According to optB88-vdW on rev-vdW-DF2 geometries, an ordered monolayer of the amine C6H7N (R-NH2 → RNH2*, R = phenyl) on pristine (10-10) facet of Ru (4.36 molecules per nm², 2 per cell) (remark: not checked against measurements) has a grafting energy per molecule from the vapour onto the ungrafted surface (favourable when negative) of -1.50 eV.
At the rev-vdW-DF2 level, an ordered monolayer of the alkene C12H7F17 (C-H* + R-CH=CH2 → C-CH2CH2R*, R = 1H,1H,2H,2H-perfluorodecyl) on H-terminated diamond(111), with one H on each top C atom (3.65 molecules per nm², 2 per cell) (remark: not checked against measurements) shows a grafting energy per molecule from the vapour onto the ungrafted surface (favourable when negative) of -0.90 eV and an area-normalized reaction energy with respect to the uncoated substrate and the vapor (negative values favorable) of -3.3 eV/nm².
At the BEEF-vdW on rev-vdW-DF2 geometries level, an ordered monolayer of the thiol C4H10S (R-SH → RS* + H*, R = butyl, H* on a surface anion) on uncovered β-Ga<sub>2</sub>O<sub>3</sub> (010) surface (4.37 molecules per nm², 3 per cell) (remark: not checked against measurements; the uncoated surface has a lower, rebuilt form) shows a grafting energy per molecule from the vapour onto the ungrafted surface (favourable when negative) of -1.79 eV.
According to optB88-vdW on rev-vdW-DF2 geometries, an ordered monolayer of the carboxylic acid C12H22O2 (R-COOH → RCOO* + ½ H2, R = undec-10-enyl) on adsorbate-free NiAl(110) (3.46 molecules per nm², 2 per cell) (remark: not checked against measurements) has a grafting energy per molecule from the vapour onto the ungrafted surface (favourable when negative) of -2.76 eV.
At the rev-vdW-DF2 level, an ordered monolayer of the aminosilane C15H35NOSi (O-H* + R-SiMe2(NMe2) → O-SiMe2R* + HNMe2, R = 11-hydroxyundecyl) on 4H-polytype SiC(0001) with every topmost Si atom bearing one OH (3.05 molecules per nm², 1 per cell) (remark: not checked against measurements; on the hexagonally stacked one of this polytype's two terraces) shows a grafting energy per molecule from the vapour onto the ungrafted surface (favourable when negative) of -0.93 eV and an area-normalized reaction energy with respect to the uncoated substrate and the vapor (negative values favorable) of -2.9 eV/nm².
According to rev-vdW-DF2, an ordered monolayer of the thiol C4H10S (R-SH → RS* + ½ H2, R = butyl) on pristine (110) facet of Nb (4.34 molecules per nm², 1 per cell) (remark: not checked against measurements) has a grafting energy per molecule from the vapour onto the ungrafted surface (favourable when negative) of -3.01 eV, an area-normalized reaction energy with respect to the uncoated substrate and the vapor (negative values favorable) of -13.1 eV/nm² and a work function of the surface without the monolayer of 4.70 eV.
At the r2SCAN+rVV10 on rev-vdW-DF2 geometries level, an ordered monolayer of the sulfonic acid C4H10O3S (R-SO3H → RSO3* + H*, R = butyl, H* on a surface anion) on bare tetragonal SrTiO3(001), SrO-ended (3.3 molecules per nm², 1 per cell) (remark: not checked against measurements) shows a grafting energy per molecule from the vapour onto the ungrafted surface (favourable when negative) of -3.38 eV.
At the r2SCAN+rVV10 on rev-vdW-DF2 geometries level, an ordered monolayer of the amine C8H19N (R-NH2 → RNH2*, R = octyl) on uncoated θ-TaN(0001) whose outermost layer is Ta (5.38 molecules per nm², 2 per cell) (remark: not checked against measurements; the uncoated surface has a lower, rebuilt form) shows a grafting energy per molecule from the vapour onto the ungrafted surface (favourable when negative) of -1.66 eV.
At the r2SCAN+rVV10 on rev-vdW-DF2 geometries level, an ordered monolayer of the carboxylic acid C19H38O2 (R-COOH → RCOO* + ½ H2, R = octadecyl) on pristine (110) facet of W (4.72 molecules per nm², 1 per cell) (remark: not checked against measurements; a carboxylate has bent over, and binds through its carbon too) shows a grafting energy per molecule from the vapour onto the ungrafted surface (favourable when negative) of -3.84 eV.
According to optB88-vdW on rev-vdW-DF2 geometries, an ordered monolayer of the carboxylic acid C7HF5O2 (R-COOH → RCOO* + H*, R = pentafluorophenyl, H* on a surface anion) on adsorbate-free AlN(10-10) (2.59 molecules per nm², 2 per cell) (remark: not checked against measurements) has a grafting energy per molecule from the vapour onto the ungrafted surface (favourable when negative) of -5.11 eV.
At the r2SCAN+rVV10 on rev-vdW-DF2 geometries level, an ordered monolayer of the amine C8H19N (R-NH2 → RNH2*, R = octyl) on bare Ag(111) (5.56 molecules per nm², 2 per cell) (remark: not checked against measurements; not every molecule is bonded to the surface) shows a grafting energy per molecule from the vapour onto the ungrafted surface (favourable when negative) of -1.23 eV.
According to BEEF-vdW on rev-vdW-DF2 geometries, an ordered monolayer of the carboxylic acid C11H5F17O2 (R-COOH → RCOO* + H*, R = 1H,1H,2H,2H-perfluorodecyl, H* on a surface anion) on adsorbate-free MgO(100) (3.79 molecules per nm², 2 per cell) (remark: not checked against measurements) has a grafting energy per molecule from the vapour onto the ungrafted surface (favourable when negative) of -1.98 eV.
According to rev-vdW-DF2, an ordered monolayer of the phosphonic acid C8H19O3P (R-PO(OH)2 → RPO3H* + ½ H2, R = octyl) on adsorbate-free RuAl(110) (3.19 molecules per nm², 2 per cell) (remark: not checked against measurements; r2SCAN+rVV10's magnetism here may be an artefact) has a grafting energy per molecule from the vapour onto the ungrafted surface (favourable when negative) of -2.56 eV, an area-normalized reaction energy with respect to the uncoated substrate and the vapor (negative values favorable) of -8.2 eV/nm² and a work function of the surface without the monolayer of 4.97 eV.
At the r2SCAN+rVV10 on rev-vdW-DF2 geometries level, an ordered monolayer of the amine C4H11N (R-NH2 → RNH2*, R = butyl) on bare rutile SnO2(110) (4.66 molecules per nm², 2 per cell) (remark: not checked against measurements; sensitive to the slab's thickness; not every molecule is bonded to the surface) shows a grafting energy per molecule from the vapour onto the ungrafted surface (favourable when negative) of -1.66 eV.
At the optB88-vdW on rev-vdW-DF2 geometries level, an ordered monolayer of the amine C18H39N (R-NH2 → RNH2*, R = octadecyl) on pristine (110) facet of Ta (4.35 molecules per nm², 1 per cell) (remark: not checked against measurements) shows a grafting energy per molecule from the vapour onto the ungrafted surface (favourable when negative) of -2.95 eV.
At the BEEF-vdW on rev-vdW-DF2 geometries level, an ordered monolayer of the carboxylic acid C12H22O2 (R-COOH → RCOO* + ½ H2, R = undec-10-enyl) on pristine (111) facet of Al (4.84 molecules per nm², 1 per cell) (remark: not checked against measurements; a thicker slab binds a little more weakly) shows a grafting energy per molecule from the vapour onto the ungrafted surface (favourable when negative) of -2.27 eV.
According to rev-vdW-DF2, an ordered monolayer of the phosphonic acid C7H9O3P (R-PO(OH)2 → RPO3H* + ½ H2, R = benzyl) on bare Au(111) (3.92 molecules per nm², 2 per cell) (remark: not checked against measurements; without the herringbone reconstruction) has a grafting energy per molecule from the vapour onto the ungrafted surface (favourable when negative) of -0.74 eV, an area-normalized reaction energy with respect to the uncoated substrate and the vapor (negative values favorable) of -2.9 eV/nm² and a work function of the surface without the monolayer of 5.49 eV.
According to r2SCAN+rVV10 on rev-vdW-DF2 geometries, an ordered monolayer of the thiol C7H8S (R-SH → RS* + H*, R = benzyl, H* on a surface anion) on clean rutile TiO<sub>2</sub> (110) surface (2.61 molecules per nm², 1 per cell) (remark: not checked against measurements; sensitive to the slab's thickness) has a grafting energy per molecule from the vapour onto the ungrafted surface (favourable when negative) of -1.29 eV.
At the BEEF-vdW on rev-vdW-DF2 geometries level, an ordered monolayer of the phosphonic acid C4H11O3P (R-PO(OH)2 → RPO3H* + H*, R = butyl, H* on a surface anion) on adsorbate-free RuO<sub>2</sub>(110) (2.55 molecules per nm², 1 per cell) (remark: not checked against measurements; r2SCAN+rVV10's magnetism here may be an artefact; without spin, though the layer may be magnetic) shows a grafting energy per molecule from the vapour onto the ungrafted surface (favourable when negative) of -3.09 eV.
At the BEEF-vdW on rev-vdW-DF2 geometries level, an ordered monolayer of the carboxylic acid C13H26O2 (R-COOH → RCOO* + ½ H2, R = dodecyl) on bare Ir(111) (4.49 molecules per nm², 2 per cell) (remark: not checked against measurements; a thicker slab probably binds a little more strongly) shows a grafting energy per molecule from the vapour onto the ungrafted surface (favourable when negative) of -1.21 eV.
At the BEEF-vdW on rev-vdW-DF2 geometries level, an ordered monolayer of the silanetriol C6H8O3Si (O-H* + R-Si(OH)3 → O-Si(OH)2R* + H2O, R = phenyl) on ZrO<sub>2</sub>(-111) (monoclinic), hydroxylated, 4.5 bridging OH·nm⁻² (4.51 molecules per nm², 2 per cell) (remark: not checked against measurements; the silanes aren't cross-linked; includes a rearrangement of the surface) shows a grafting energy per molecule from the vapour onto the ungrafted surface (favourable when negative) of -0.79 eV.
According to BEEF-vdW on rev-vdW-DF2 geometries, an ordered monolayer of the phosphonic acid C8H19O3P (R-PO(OH)2 → RPO3* + H2, R = octyl) on bare Rh(111) (4.6 molecules per nm², 2 per cell) (remark: not checked against measurements) has a grafting energy per molecule from the vapour onto the ungrafted surface (favourable when negative) of -0.66 eV and a work function of the surface without the monolayer of 5.36 eV.
At the BEEF-vdW on rev-vdW-DF2 geometries level, an ordered monolayer of the phosphonic acid C6H2F5O3P (R-PO(OH)2 → RPO3H* + ½ H2, R = pentafluorophenyl) on adsorbate-free TiN(100) (3.74 molecules per nm², 2 per cell) (remark: not checked against measurements) shows a grafting energy per molecule from the vapour onto the ungrafted surface (favourable when negative) of -2.89 eV and a work function of the surface without the monolayer of 3.15 eV.
According to BEEF-vdW on rev-vdW-DF2 geometries, an ordered monolayer of the amine C8H19N (R-NH2 → RNH2*, R = octyl) on bare Ti(0001) (3.85 molecules per nm², 2 per cell) (remark: not checked against measurements; r2SCAN+rVV10's magnetism here may be an artefact; without spin, though the layer may be magnetic) has a grafting energy per molecule from the vapour onto the ungrafted surface (favourable when negative) of -1.36 eV.
According to optB88-vdW on rev-vdW-DF2 geometries, an ordered monolayer of the carboxylic acid C7H5F9O2 (R-COOH → RCOO* + H*, R = 1H,1H,2H,2H-perfluorohexyl, H* on a surface anion) on Al<sub>2</sub>O<sub>3</sub>(0001) (α phase, clean surface) (2.04 molecules per nm², 2 per cell) (remark: not checked against measurements; includes a rearrangement of the surface; a surface atom has sunk, which raises the work function, and another form may be as low) has a grafting energy per molecule from the vapour onto the ungrafted surface (favourable when negative) of -3.27 eV.
According to optB88-vdW on rev-vdW-DF2 geometries, an ordered monolayer of the amine C8H19N (R-NH2 → RNH2*, R = octyl) on adsorbate-free wurtzite-structure ZnO(10-10) (2.98 molecules per nm², 1 per cell) (remark: not checked against measurements) has a grafting energy per molecule from the vapour onto the ungrafted surface (favourable when negative) of -2.41 eV.
According to optB88-vdW on rev-vdW-DF2 geometries, an ordered monolayer of the carboxylic acid C9H18O2 (R-COOH → RCOO* + ½ H2, R = octyl) on pristine (111) facet of Pt (4.28 molecules per nm², 2 per cell) (remark: not checked against measurements) has a grafting energy per molecule from the vapour onto the ungrafted surface (favourable when negative) of -1.14 eV.
According to rev-vdW-DF2, an ordered monolayer of the thiol C18H38S (R-SH → RS* + ½ H2, R = octadecyl) on bare Re(0001) (4.36 molecules per nm², 2 per cell) (remark: not checked against measurements) has a grafting energy per molecule from the vapour onto the ungrafted surface (favourable when negative) of -3.56 eV, an area-normalized reaction energy with respect to the uncoated substrate and the vapor (negative values favorable) of -15.5 eV/nm² and a work function of the surface without the monolayer of 5.27 eV.
At the rev-vdW-DF2 level, an ordered monolayer of the alkene C9H10 (Si-H* + R-CH=CH2 → Si-CH2CH2R*, R = benzyl) on H-capped Si(111) (every first-layer Si bearing a single H) (5.21 molecules per nm², 2 per cell) (remark: not checked against measurements) shows a grafting energy per molecule from the vapour onto the ungrafted surface (favourable when negative) of -1.41 eV and an area-normalized reaction energy with respect to the uncoated substrate and the vapor (negative values favorable) of -7.3 eV/nm².
At the r2SCAN+rVV10 on rev-vdW-DF2 geometries level, an ordered monolayer of the thiol C12H26S (R-SH → RS* + H*, R = dodecyl, H* on a surface anion) on clean hexagonal La<sub>2</sub>O<sub>3</sub>(0001) (3.74 molecules per nm², 2 per cell) (remark: not checked against measurements; includes a rearrangement of the surface) shows a grafting energy per molecule from the vapour onto the ungrafted surface (favourable when negative) of -2.44 eV.
According to rev-vdW-DF2, an ordered monolayer of the carboxylic acid C7H6O2 (R-COOH → RCOO* + ½ H2, R = phenyl) on pristine (110) facet of Cu (3.72 molecules per nm², 1 per cell) (remark: not checked against measurements; a thicker slab binds a little more weakly) has a grafting energy per molecule from the vapour onto the ungrafted surface (favourable when negative) of -1.42 eV and an area-normalized reaction energy with respect to the uncoated substrate and the vapor (negative values favorable) of -5.3 eV/nm².
According to optB88-vdW on rev-vdW-DF2 geometries, an ordered monolayer of the thiol C6HF5S (R-SH → RS* + ½ H2, R = pentafluorophenyl) on pristine (110) facet of Mo (2.86 molecules per nm², 1 per cell) (remark: not checked against measurements; a packing with broken molecules is lower, so the layer may not last) has a grafting energy per molecule from the vapour onto the ungrafted surface (favourable when negative) of -2.70 eV.